DFT results

formula; space group; system; functional; result
Co₃Mn; #221; -; PET-OMat-S (machine-learned potential); cell volume per atom 10.3 Å³ per atom
BiAl₄As₂Sb; #160; -; MACE-MPA-0 (machine-learned potential); "Hill-averaged shear modulus G_H 23.96 GPa; isotropic Young's modulus in the Voigt–Reuss–Hill (VRH) scheme 62.87 GPa; elastic stiffness constant C11 89.90 GPa; elastic stiffness constant C12 37.21 GPa; elastic stiffness constant C13 35.91 GPa; elastic stiffness constant C33 103.8 GPa"
LiOH; #160; -4.5% uniaxial strain along [0001]; DFT-PBEsol; calculated minimum vertical band gap 4.813 eV
beta-CuSe; -; +0.75% uniaxial strain along [001]; DFT-r2SCAN; "density of states N(E) averaged over approximately E_F ± 0.4 eV 0.341 states/eV per atom; elastic strain energy 0.352 meV atom⁻¹; σ (uniaxial, tension positive) 0.807 GPa"